DFT results

LaVSe4 (space group P-1) by r2SCAN+rVV10 shifted to the HSE06 gap → refractive index at long wavelengths 2.77, electronic permittivity 7.66, refractive index at 589 nm 3.46, birefringence at long wavelengths 0.224, birefringence at 589 nm 0.660, onset of direct absorption at 1 per μm 2.04 eV
TlCuF4 (space group I4/mcm) by hybrid DFT (HSE06) → calculated band gap 0.00 eV
Ti8Nb2Rh (space group C2/m) by DFT (r2SCAN) → resistivity times mean free path along worst axis 24.6 ×10⁻¹⁶ Ω m²
Tl3BiSb2Te6 (space group C2/m) by r2SCAN+rVV10 → hole mass (at 4° from the normal to the ab plane) 0.19 m_e, hole mass (across that direction) 0.11 m_e
Zn2Se3O8 (space group C2/c) by DFT (r2SCAN) → mean Bader basin volume (Zn) 9.3 Å³, mean Bader basin volume (Se) 16.2 Å³, mean Bader basin volume (O) 14.5 Å³
Cu2Ag3 (space group P4/nmm) by DFT (r2SCAN) → bulk modulus 118 GPa
CaNiTi2O6 (space group C2/c) by r2SCAN+U → bulk modulus 61 GPa
CeRhIn (space group P-62m) by DFT (r2SCAN) → resistivity times mean free path along worst axis 26.4 ×10⁻¹⁶ Ω m², spin polarisation of current -47 %
RbK2SbBr8 (space group P-1), recoil-free γ-ray resonance absorption by antimony-121 by r2SCAN+rVV10 → isomer shift against InSb (Sb) 0.19 mm/s, quadrupole coupling (Sb) 2.98 mm/s, field gradient Vzz (Sb) 6.80 ×10²¹ V/m², field gradient's asymmetry (Sb) 0.99
Fr2UO2S2 (space group C2/m) by r2SCAN+rVV10 → distance to the next valence band 0.01 eV
AgInSn (space group Ima2) by DFT (r2SCAN) → interband ε2 (0.5 eV) 149, interband ε2 (0.75 eV) 97, interband ε2 (1 eV) 65, interband ε2 (1.25 eV) 44, interband ε2 (1.5 eV) 37, interband ε2 (2 eV) 23
Mg3Ni2Ga3 (space group Cmcm) by DFT (r2SCAN) → mean Bader charge (Mg) 1.57 e, mean Bader charge (Ni) -1.13 e, mean Bader charge (Ga) -0.82 e
Li3Er2ScSe6 (space group C2/m) by DFT (r2SCAN) → electron density of states mass 1.2 m_e, effective density of conduction states at 300 K 3.3e+19 per cm³, distance to the next conduction band 0.42 eV, hole mass 0.81 m_e, hole density of states mass 2.6 m_e, effective density of valence states at 300 K 1e+20 per cm³
LaZn2P2 (space group P-3m1) by DFT (r2SCAN) → wavelength (dip in reflectance) 750 nm, reflectance (dip in reflectance) 22 %
Zn3SnS2F6 (space group P-3m1) by DFT (r2SCAN) → bulk modulus 45 GPa
La8Te (space group P-62m) by DFT (r2SCAN) → mean Bader charge (La) 0.19 e, mean Bader charge (Te) -1.48 e
Y2Sc6Zr (space group P6/mmm) by DFT (r2SCAN) → mean Bader basin volume (Y) 25.1 Å³, mean Bader basin volume (Sc) 23.6 Å³, mean Bader basin volume (Zr) 43.1 Å³
La3Mg3Pd2Au (space group P-62m) by DFT (r2SCAN) → reflectance (450 nm) 47 %, reflectance (550 nm) 60 %, reflectance (633 nm) 65 %, reflectance (650 nm) 66 %
CsBiTeO6 (space group P312) by DFT (r2SCAN) → electrons per atom (filled shells, Te 5s) 0.7, band centre from the valence band top (filled shells, Te 5s) -8.94 eV, electrons per atom (filled shells, Te 5p) 1.3, band centre from the valence band top (filled shells, Te 5p) -4.54 eV, electrons per atom (filled shells, O 2p) 5.0, band centre from the valence band top (filled shells, O 2p) -1.73 eV
Ta3Fe2Ru (space group P4/mmm) by DFT (r2SCAN) → sizes of spin moments (with spin-orbit coupling, Ta) 0.17 μB, sizes of spin moments (with spin-orbit coupling, Fe) 1.79 μB, net spin moment (with spin-orbit coupling) 2.58 μB per formula unit
Ba2GeSe (space group Cmcm) by r2SCAN+rVV10 → plasma frequency 1.60 eV, rms Fermi velocity 3.93 ×10⁵ m/s, resistivity times mean free path 92.0 ×10⁻¹⁶ Ω m², lowest plasma frequency 0.50 eV, highest plasma frequency 2.24 eV, resistivity times mean free path along best axis 51.9 ×10⁻¹⁶ Ω m²
La2Rh2Cd (space group P4/mbm) by DFT (r2SCAN) → interband ε2 (3 eV) 12, interband ε2 (5 eV) 7.7
KCa4(BO3)3 (space group Ama2) by hybrid DFT (HSE06) → calculated band gap 6.49 eV
Mg5AuIn2 (space group Pbam) by DFT (r2SCAN) → volume 21.2 Å³ per atom
BiNiF6 (space group P312) by r2SCAN+U → sizes of spin moments (with spin-orbit coupling, Ni) 1.65 μB, net spin moment (with spin-orbit coupling) 1.08 μB per formula unit
Zr2Ni2Zn3 (space group C2/m) by DFT (r2SCAN) → shear modulus 57.4 GPa, Young's modulus 151 GPa, Poisson ratio 0.32, density 7.75 g/cm³, hydrostatic bulk modulus 136 GPa, universal anisotropy index 0.52
Mg4TeSe3 (space group R3m) by r2SCAN+rVV10 shifted to the HSE06 gap → refractive index at 589 nm (across c) 2.25, refractive index at 589 nm (along c) 2.26
Ba2NdRuO6 (space group Fm-3m) by DFT (r2SCAN) → nearest neighbours (Ru–O) 1.95 Å, nearest neighbours (Nd–O) 2.31 Å, nearest neighbours (Ba–O) 3.02 Å
K2CdPu3O12 (space group P-1) by r2SCAN+U → magnetisation 0.077 T
ZrPt5Au2 (space group Fmmm) by DFT (r2SCAN) → states at Fermi level with spin-orbit coupling 0.42 per eV per atom
Cu2NiGeS4 (space group C2) by DFT (r2SCAN) → electron mass (at 7° from the normal to the ab plane) 2.0 m_e, electron mass (along b) 2.1 m_e, electron mass (at 7° from a) 4.2 m_e
lead antimonate (space group Fd-3m) by DFT (r2SCAN) → mean Bader charge (Pb) 1.44 e, mean Bader charge (Sb) 3.03 e, mean Bader charge (O) -1.28 e